transition-state theory on ωB97M-V//r2SCAN+rVV10 run on hydroxylated monoclinic HfO₂(1̄11) surface with 2.3 terminal and 2.3 bridging OH groups per nm², reaction O-H* + MoF6 → O-MoF5* + HF (with that O pulled off the surface), 1.31 nm² cell, gas at 10 Pa (remark: r2SCAN+rVV10 missed its lab check on sticking probabilities; a lower path may exist; with estimated vibrations) finished: log10 of the reverse rate constant in s⁻¹ at 250 °C = 7.9, log10 of the reaction probability per surface collision at 250 °C = 0.0
transition-state theory on r2SCAN+rVV10 run on bare rhodium(111), reaction Ru(tmm)(CO)3 → C7H5O3Ru* + H* (by C-H scission; Ru(tmm)(CO)3 = tricarbonyl(trimethylenemethane)ruthenium) at a full inhibitor layer of (dimethylamino)trimethylsilane (bound by SiMe3(NMe2) → SiC5H14N* + ½ H2; 2.0 per nm²), less one molecule per cell,, 0.99 nm² cell, gas at 10 Pa (remark: not checked against measurements; assumes that the H is carried off; crowded by its periodic images; r2SCAN+rVV10's magnetism here may be an artefact; with estimated vibrations) finished: log10 of the net rate per site in s⁻¹ at 150 °C, ignoring competing reactions = 4.2, log10 of the net rate per site in s⁻¹ at 250 °C, ignoring competing reactions = 4.2, log10 of the net rate per site in s⁻¹ at 350 °C, ignoring competing reactions = 4.1
r2SCAN+rVV10 run on bare tungsten(110), reaction MoCl5 → MoCl4* + Cl* at a full inhibitor layer of acetone (bound by acetone → C3H5O* + ½ H2; 4.7 per nm²), less one molecule per cell,, 1.48 nm² cell (remark: not checked against measurements; the inhibitors move aside, over an unknown barrier) finished: apparent barrier (transition state vs. separated reactants) = -2.51 eV, ΔE‡ (from the adsorbed state) = 0.43 eV, change in transition-state energy on inhibition, inhibited minus uninhibited, most favourable site on each surface = 4.24 eV, reaction energy before product desorption, relative to the separated reactants = -2.55 eV
optB88-vdW//r2SCAN+rVV10 run on bare cubic TaN(100), distorted, aniline adsorbed, 1.54 nm² cell (remark: not checked against measurements; a structure isn't fully relaxed; its electronic state is in doubt; the ideal slab's distortion is peculiar to this cell) finished: adsorption energy for molecular (undissociated) adsorption, negative if favorable = -2.14 eV
optB88-vdW//r2SCAN+rVV10 run on α-cristobalite SiO₂(101) with 4.9 Q³ silanols per nm², reaction Ru(tmm)(CO)3 → Ru(tmm)(CO)2* + CO (Ru(tmm)(CO)3 = tricarbonyl(trimethylenemethane)ruthenium), 1.63 nm² cell (remark: r2SCAN+rVV10 missed its lab check on barriers; a lower path may exist) finished: ΔE‡ (from the adsorbed state) = 1.61 eV, apparent barrier (transition state vs. separated reactants) = 0.90 eV
rev-vdW-DF2//r2SCAN+rVV10 run on clean (110)-oriented NiAl surface, reaction Ru(tmm)(CO)3 → Ru(tmm)(CO)2* + CO* (Ru(tmm)(CO)3 = tricarbonyl(trimethylenemethane)ruthenium), 0.92 nm² cell (remark: not checked against measurements) finished: reaction energy from the separated reactants to the adsorbed products, with the surface annealed = -1.67 eV
transition-state theory on rev-vdW-DF2//r2SCAN+rVV10 run on bare ruthenium(0001), reaction Hf(NMe2)4 → Hf(NMe2)3* + NMe2* (Hf(NMe2)4 = tetrakis(dimethylamido)hafnium) at a full inhibitor layer of 1-hexene (bound by BuCHCH2 → C6H11* + ½ H2; 4.4 per nm²), 1.57 nm² cell, gas at 10 Pa (remark: not checked against measurements; from a constrained structure, not a true saddle; with estimated vibrations) finished: log10[k(250 °C)/s⁻¹] for the adsorbed precursor state reacting = -35.6
r2SCAN+rVV10 run on bare TiN(100), inhibitor layer of (dimethylamino)dimethyl(octyl)silane (bound by SiMe2(nOct)(NMe2) → SiC12H28N* + ½ H2), 1.78 nm² cell (remark: this method missed its lab check on layers' densities and losses; this layer may not form) finished: saturated surface coverage, with filling stopped when sites run out or the energy gain per further molecule is more than 0.5 eV below that of the first = 1.1 molecules per nm²
transition-state theory on optB88-vdW//r2SCAN+rVV10 run on bare Cu(100), tricarbonyl(trimethylenemethane)ruthenium adsorbed on a full inhibitor layer of aniline (bound by aniline → C6H6N* + ½ H2; 3.9 per nm²), 1.01 nm² cell (remark: not checked against measurements; with estimated vibrations) finished: Arrhenius desorption activation energy of the intact molecule at 250 °C = 0.67 eV, lg(k_des/s⁻¹), molecular desorption, T = 150 °C = 9.6, lg(k_des/s⁻¹), molecular desorption, T = 250 °C = 11.1, lg(k_des/s⁻¹), molecular desorption, T = 350 °C = 12.1
transition-state theory on rev-vdW-DF2//r2SCAN+rVV10 run on OH-covered wurtzite CoO(0001) (5.7 bridging OH/nm²) as a model for the native oxide on Co, reaction O-H* + Ru(tmm)(CO)3 → O-Ru(CO)3(tmm·H)* (Ru(tmm)(CO)3 = tricarbonyl(trimethylenemethane)ruthenium) at a full inhibitor layer of butylphosphonic acid (bound by BuPO3H2 → PC4H10O3* + H*; 2.8 per nm²), 1.40 nm² cell, gas at 10 Pa (remark: not checked against measurements; a higher saddle may lie on the way; a product has no bond to the surface, and might desorb; a surface atom is drawn up, over an unknown barrier; an unconfirmed saddle; other bonds change too; the true top may be higher; this method nearly closes the oxide's gap; with estimated vibrations) finished: log10 of the reverse rate constant in s⁻¹ at 250 °C = 6.5
transition-state theory on rev-vdW-DF2//r2SCAN+rVV10 run on bare cobalt(0001), reaction Ru(tmm)(CO)3 → Ru(tmm)(CO)2* + CO* (Ru(tmm)(CO)3 = tricarbonyl(trimethylenemethane)ruthenium) at a full inhibitor layer of trimethoxy(propyl)silane (bound by Si(nPr)(OMe)3 → SiC6H15O3* + ½ H2; 1.4 per nm²), 1.47 nm² cell, gas at 10 Pa (remark: not checked against measurements; from a constrained structure, not a true saddle; the inhibitors move aside, over an unknown barrier; the product can fall back, so it assumes a further step that takes 1 s; with estimated vibrations) finished: log10 of the net rate per site in s⁻¹ at 350 °C, ignoring competing reactions = 3.0
transition-state theory on HSE06-D3(BJ)//r2SCAN+rVV10 run on a-Si₃N₄ with 4.3 NH₂/nm² and 4.3 NH/nm², HfCl4 adsorbed on a full inhibitor layer of pinacolborane (bound by HBpin + H* → BC6H12O2* + H2; 1.7 per nm²), 1.16 nm² cell (remark: not checked against measurements; one patch of a glass that a learned potential made; the slab has a lower form; with estimated vibrations) finished: Arrhenius desorption activation energy of the intact molecule at 250 °C = 1.90 eV, lg(k_des/s⁻¹), molecular desorption, T = 150 °C = -4.3, lg(k_des/s⁻¹), molecular desorption, T = 250 °C = 0.1, lg(k_des/s⁻¹), molecular desorption, T = 350 °C = 3.0
transition-state theory on r2SCAN+rVV10 run on amorphous Ta₂O₅ with 4.7 OH/nm², reaction [C2H5O]* + MoCl5 → Cl* + [C2H5O]MoCl4 at a full inhibitor layer of ethanol (bound by EtOH + OH* → C2H5O* + H2O; 4.7 per nm²), less one molecule per cell,, 1.27 nm² cell, gas at 10 Pa (remark: not checked against measurements; from a constrained structure, not a true saddle; in the adsorbed product the ligand only bridges to the surface; one patch of a glass that a learned potential made; the slab has a lower form; the top may be a constrained point on the way into the layer; with estimated vibrations) finished: log10 of the reverse rate constant in s⁻¹ at 400 °C = 4.0
transition-state theory on ωB97M-V//r2SCAN+rVV10 run on Si(100)-(2×1), with one NH2 and one H on each dimer, and every NH2 on the same side of the row, reaction [C4H9S]* + HfCl4 → Cl* + [C4H9S]HfCl3 at a full inhibitor layer of butanethiol (bound by BuSH + NH2* → C4H9S* + NH3; 3.4 per nm²), less one molecule per cell,, 1.18 nm² cell, gas at 10 Pa (remark: not checked against measurements; the separated products may be too high; with estimated vibrations) finished: E_a for desorption of the gaseous product (Arrhenius, 250 °C) = 1.58 eV, log10(k_des/s⁻¹) of the gaseous product at 250 °C = 5.4
optB88-vdW//r2SCAN+rVV10 run on bare molybdenum(110), reaction [O]* + MoO2Cl2 → Cl* + [O]MoO2Cl* at a full inhibitor layer of pivalic acid (bound by tBuCOOH → C5H9O* + O* + ½ H2; 2.6 per nm²), 1.54 nm² cell (remark: not checked against measurements; what leaves is a radical) finished: reaction energy between isolated reactants and isolated products = 3.05 eV
optB88-vdW//r2SCAN+rVV10 run on amorphous WO3 with 4.1 OH per nm² (a model of tungsten's native oxide), reaction O-H* + Mo(PhEt)2 → O-Mo(PhEt)(PhEt·H)* (Mo(PhEt)2 = bis(ethylbenzene)molybdenum), 1.46 nm² cell (remark: not checked against measurements; one patch of a glass that a learned potential made; the path runs on past a lower product) finished: reaction energy before product desorption, relative to the separated reactants = -1.44 eV
ωB97M-V//r2SCAN+rVV10 run on NH₂/OH/NH-terminated amorphous Si₂N₂O (1.7, 3.4 and 3.4 groups/nm², respectively), reaction N-H* + Mo(PhEt)2 → N-Mo(PhEt)(PhEt·H)* (Mo(PhEt)2 = bis(ethylbenzene)molybdenum), 1.18 nm² cell (remark: r2SCAN+rVV10 missed its lab check on barriers; a lower path may exist; crowded by its periodic images; its edge-sharing tetrahedra may be unusually reactive; one patch of a glass that a learned potential made; the slab has a lower form) finished: ΔE‡ (from the adsorbed state) = 2.73 eV, apparent barrier (transition state vs. separated reactants) = 1.63 eV
optB88-vdW//r2SCAN+rVV10 run on Cu2O(100) with 5.6 bridging OH per nm² (a model of copper's native oxide), carrying the product of Ru(C6H6)(chd) → C12H13Ru* + H* (by C-H scission, and then H2O leaves to the gas, taking the surface's OH with it), H2 adsorbed, 1.43 nm² cell (remark: not checked against measurements; the precursor's own reaction is doubtful) finished: adsorption energy for molecular (undissociated) adsorption, negative if favorable = -0.12 eV
r2SCAN+rVV10 run on hydroxylated (0001) surface of wurtzite ZnO with 5.6 bridging OH groups per nm², MoO2Cl2 adsorbed on a full inhibitor layer of (dimethylamino)trimethylsilane (bound by SiMe3(NMe2) + H* → SiC3H9* + C2H7N; 2.8 per nm²), less one molecule per cell,, 1.44 nm² cell (remark: not checked against measurements; includes a rearrangement of the surface; the polar slab has an unscreened field) finished: adsorption energy for molecular (undissociated) adsorption, negative if favorable = -2.38 eV